* CdZnGaAl2 (space group I4mm): PET-OMAD-S (machine-learned potential) elastic stiffness coefficient c44 7.78 GPa, Hill-averaged Poisson ratio 0.405, speed of sound (longitudinal, polycrystalline) 3.881 km/s, transverse acoustic velocity vT in polycrystalline form 1.551 km/s, Debye characteristic temperature from elastic data 197.8 K
* ordered SnSe1.5Te0.5 (space group P3m1, trigonal): HSE06+D3(BJ) (remark: without LO-TO splitting) highest Γ-point phonon frequency 255 cm^-1
* LiLa2AuO2Te2 (space group P-4m2, tetragonal), (001) in-plane biaxial strain of +0.75%: DFT (r2SCAN) cell volume per atom 21.9 Å³ per atom
* LaPt3Cu2 (space group P6/mmm, hexagonal), cell parameters taken from LaNi3Cu2: DFT (PBEsol) density of states N(E) averaged over approximately EF ± 0.2 eV 0.482 states/eV per atom, ħω_p (directional average) 5.086 eV, in-plane Drude plasma frequency 4.362 eV, intraband plasma energy for polarisation parallel to the c axis 6.287 eV, direction-averaged ρλ 11.13 10⁻¹⁶ Ω m², ρ0λ within the basal plane 14.48 10⁻¹⁶ Ω m²
* Pd2PtAg (space group P4/mmm): DFT (r2SCAN) calculated density 13.79 g/cc, average nearest-neighbor distance 2.764 angstrom, unit-cell edge length a 2.764 angstrom, c-axis lattice parameter 8.129 angstrom, average nearest-neighbor distance at the 12-coordinate Ag site 2.824 angstrom
* ordered Ga0.5Al0.5P0.5Sb0.5 (space group Pmc21, orthorhombic): DFT (PBEsol) cell volume per atom 24.2 Å³ per atom
* MnCoTe (space group F-43m), -1.5% uniaxial strain along [111]: DFT (PBEsol) lowest optical-branch frequency at the BZ center (negative for an imaginary mode) 186.9 cm^-1
* ScInN2 (space group I41/amd), at 5 GPa: DFT (PBEsol) calculated direct band gap 1.919 eV
* KAuH2 (space group Immm, orthorhombic): DFT (PBEsol) cell volume per atom 18.6 Å³ per atom
* Zr3Ga (space group Pm-3n, cubic): hybrid DFT (HSE06) Hill-averaged Poisson ratio 0.267, speed of sound (longitudinal, polycrystalline) 5.179 km/s, transverse acoustic velocity vT in polycrystalline form 2.920 km/s, Debye characteristic temperature from elastic data 351.7 K
* ordered Zr0.25Ti0.75S2 (space group R-3m, rhombohedral): rVV10 lowest optical-branch frequency at the BZ center (negative for an imaginary mode) -117.4 cm^-1
* TaPb2CGe2 (space group I-4m2): DFT (PBEsol) formation energy 0.99 eV per atom
* Ta2NbRu (space group Fm-3m, cubic): DFT (r2SCAN) cell volume per atom 16.6 Å³ per atom
* AgBS2 (space group C2/c, monoclinic): MS1 calculated band gap 1.96 eV
* Nb2VRh (space group P4/mmm): rSCAN density of states N(E) averaged over approximately EF ± 0.2 eV 0.841 states/eV per atom, average band velocity magnitude at EF 3.030 10⁵ m/s
* NbAuAl2 (space group P4/mmm, tetragonal), (100) in-plane biaxial strain of +1%: PET-OMat-S (machine-learned potential) (remark: without LO-TO splitting) highest Γ-point phonon frequency 309 cm^-1